Formula  Case  Theory  Remark  Result
β-Si3N4(0001) with surface group densities of 6.0 nm⁻² (OH) and 6.0 nm⁻² (NH)  HfI4 adsorbed, 1.50 nm² cell  transition-state theory on rev-vdW-DF2//r2SCAN+rVV10  not checked against measurements; includes a surface proton's move; the slab has a lower form  activation energy for molecular desorption from the Arrhenius equation at 250 °C 1.16 eV; log10 of the molecular desorption rate constant in s⁻¹ at 150 °C 4.5; log10 of the molecular desorption rate constant in s⁻¹ at 250 °C 7.1; log10 of the molecular desorption rate constant in s⁻¹ at 350 °C 8.9; log10 of the molecular desorption rate constant in s⁻¹ at 450 °C 10.2
clean W(110)  Hf(NO3)4 adsorbed on a full inhibitor layer of acetic acid (bound by AcOH → C2H3O2* + ½ H2; 7.4 per nm²), less one molecule per cell,, 1.48 nm² cell  transition-state theory on r2SCAN+rVV10  not checked against measurements; the adsorbed precursor is ionized, so this holds only at about one per cell; with estimated vibrations  activation energy for molecular desorption from the Arrhenius equation at 250 °C 0.96 eV; log₁₀ of the Arrhenius prefactor for desorption of the intact molecule, in s⁻¹, at 250 °C 17.7; log10 of the molecular desorption rate constant in s⁻¹ at 150 °C 6.2; log10 of the molecular desorption rate constant in s⁻¹ at 250 °C 8.4; log10 of the molecular desorption rate constant in s⁻¹ at 350 °C 9.9
methylated amorphous SiO2 with 2.8 Si-CH3/nm² and 1.4 OH/nm² (model of SiOCH)  triisobutylaluminium adsorbed, 1.45 nm² cell  transition-state theory on optB88-vdW//r2SCAN+rVV10  not checked against measurements; crowded by its periodic images; one patch of a glass that a learned potential made; the slab may have a lower form  activation energy for molecular desorption from the Arrhenius equation at 250 °C 1.46 eV; log10 of the molecular desorption rate constant in s⁻¹ at 150 °C 2.5; log10 of the molecular desorption rate constant in s⁻¹ at 250 °C 5.9; log10 of the molecular desorption rate constant in s⁻¹ at 350 °C 8.1; log10 of the molecular desorption rate constant in s⁻¹ at 450 °C 9.7
non-crystalline Ta2O5 with 4.7 OH groups per square nanometre and Ru(EtCp) grafted onto O by reaction of 1,1′-diethylruthenocene with a surface O-H group (EtCpH eliminated)  H2 adsorbed, 1.27 nm² cell  transition-state theory on ωB97M-V//r2SCAN+rVV10  not checked against measurements; one patch of a glass that a learned potential made; the adsorbed molecule has a nearly broken bond; the slab has a lower form  activation energy for molecular desorption from the Arrhenius equation at 250 °C 0.46 eV; log10 of the molecular desorption rate constant in s⁻¹ at 150 °C 10.0; log10 of the molecular desorption rate constant in s⁻¹ at 250 °C 11.1; log10 of the molecular desorption rate constant in s⁻¹ at 350 °C 11.8; log10 of the molecular desorption rate constant in s⁻¹ at 450 °C 12.3